At the GGA-PBEsol level, ScNbMnFe in P42/mmc, #131 (+1.5% biaxial strain in the (001) plane) shows a net spin moment of 0.12 μB/atom.

According to HSE, EuCuSF in P4/nmm, #129 has a net spin moment of 1.75 μB/atom.

At the MS-PBEl level, MnMoPtNi in Pmmm, #47 (on the lattice of VMoPtNi) (remark: doubtful) shows a net spin moment of 0.27 μB/atom.

According to LDA, Na2PdNiO4 in P2/m, #10 (spins up-up-down) has a net spin moment of 0.07 μB/atom.

At the rVV10 level, CrMoS4Cl in P4/nmm, #129 shows a net spin moment of 0.00 μB/atom.

According to LAK, La3FeO6 in Cmc21, #36 has a net spin moment of 0.50 μB/atom.

According to r²SCAN, Mn5B2 in C2/c, #15 (remark: doubtful) has a net spin moment of 0.14 μB/atom.

According to PBEsol+SOC, Co3NiCu2 in P4mm, #99 has a net spin moment of 0.91 μB/atom.

According to r²SCAN+D3(BJ), C20H16Br4FeS8Se8 in P-1, #2 (-1.6% biaxial strain in the (010) plane) has a net spin moment of 0.08 μB/atom.

According to HISS, CeCuHf2N4 in Cmcm, #63 has a net spin moment of 0.12 μB/atom.

According to r²SCAN, TiRhCoGe in R3m, #160 has a net spin moment of 0.00 μB/atom.

At the r²SCAN level, D019 WCo3 shows a net spin moment of 0.43 μB/atom.

According to r²SCAN, FePt2Ni8 in C2/m has a net spin moment of 0.87 μB/atom.

At the r²SCAN level, VPd6Au2 in C2/m shows a net spin moment of 0.19 μB/atom.

At the GGA-PBEsol level, Fe2Co3Pt in P-3m1, #164 (+2.4% uniaxial strain along [0001]) shows a net spin moment of 1.76 μB/atom.

According to HSE, SrRhO3 in Imma, #74 has a net spin moment of 0.20 μB/atom.